GeO₄Ti (Cmmm, #65)
functional: r2SCAN meta-GGA
per-atom electron population of the occupied Ti(3d) states: 1.9
occupied Ti 3d band center relative to the valence band maximum: -3.76 eV
per-atom electron population of the occupied Ge(4s) states: 0.6
occupied Ge 4s band center relative to the valence band maximum: -8.12 eV
per-atom electron population of the occupied Ge(4p) states: 0.9
occupied Ge 4p band center relative to the valence band maximum: -5.10 eV

tetragonal Heusler FeRh₂Sb
functional: r2SCAN meta-GGA
ΔH_f: -0.26 eV per atom

Ge₂O₇ThYb (C2, #5)
functional: r2SCAN meta-GGA
product of resistivity and electron mean free path along the least favourable axis: 278 ×10⁻¹⁶ Ω m²

MnCoIr2 (I-4m2)
functional: r2SCAN meta-GGA
per-atom electron population of the occupied Mn(3d) states: 5.6
mean energy of the filled manganese 3d states measured from the Fermi level: -3.00 eV
per-atom electron population of the occupied Co(3d) states: 7.7
mean energy of the filled cobalt 3d states measured from the Fermi level: -2.66 eV
per-atom electron population of the occupied Ir(5d) states: 8.0
mean energy of the filled iridium 5d states measured from the Fermi level: -3.64 eV

AmCe₆O₁₂ (R-3, #148)
functional: r²SCAN+U
calculated band gap E_g of the nonmetallic spin channel: 3.88 eV

Fe₄NiO₈Zn (R3m, #160)
functional: r²SCAN+U
elastic stiffness C11: 310 GPa
elastic stiffness C12: 141 GPa
elastic stiffness C13: 130 GPa
elastic stiffness C33: 295 GPa
elastic stiffness C44: 63.5 GPa
elastic stiffness C14: 15.1 GPa

CoFeIr₆ (P4/mmm, #123)
functional: r2SCAN meta-GGA
shortest Co–Ir bond length: 2.67 angstrom
nearest-neighbour Ir–Ir distance: 2.67 angstrom
shortest Fe–Ir bond length: 2.69 angstrom

Ba₂Ga₄Ge₃Mg (P-4m2, #115)
functional: r2SCAN meta-GGA
5d-projected local density of states at the Fermi level per eV per barium atom: 0.33
4s-projected local density of states at the Fermi level per eV per gallium atom: 0.10
4p-projected local density of states at the Fermi level per eV per gallium atom: 0.32
4s-projected local density of states at the Fermi level per eV per germanium atom: 0.084
4p-projected local density of states at the Fermi level per eV per germanium atom: 0.21

AuCuTiZn (F-43m, #216)
functional: r2SCAN meta-GGA
Bader partial charge averaged over Ti sites: 1.48 e
Bader partial charge averaged over Cu sites: -0.36 e
Bader partial charge averaged over Au sites: -1.36 e
Bader partial charge averaged over Zn sites: 0.24 e

Sn4AsSe3 (I4/mmm)
functional: r²SCAN+rVV10
volume: 25.8 Å³ per atom

MoNb₆Ti₂ (P-1, #2)
functional: r2SCAN meta-GGA
magnitude of C_Q(Mo): 1.69 MHz
Mo NQR frequency ν_NQR (highest line): 0.487 MHz

K4CeDy3S8 (R-3m)
functional: r²SCAN+rVV10
ΔH_f: -2.19 eV per atom

PdSiSr₂ (R3m, #160)
functional: HSE06 hybrid DFT
calculated band gap: 0.00 eV

Sm5Ga3 (P4/ncc)
functional: r2SCAN meta-GGA
rigidity modulus: 26.4 GPa
Young's modulus: 68.2 GPa
Poisson coefficient: 0.29
volumetric mass density: 7.35 g/cm^3
bulk modulus (K): 54.0 GPa
universal anisotropy factor A_U: 0.60

carbon nitride imide (C₂HN₃)
functional: r2SCAN meta-GGA
rigidity modulus: 270 GPa
Young's modulus: 611 GPa
Poisson coefficient: 0.13
volumetric mass density: 3.22 g/cm^3
bulk modulus (K): 273 GPa
universal anisotropy factor A_U: 0.23
experiment: bulk modulus = 258 GPa (defect wurtzite)

Al₃Au₅ (P4/mmm, #123)
functional: r2SCAN meta-GGA
lightness (L*): 84
a* value: 1
yellowness (b*): 2
CIE 1976 a,b chroma: 3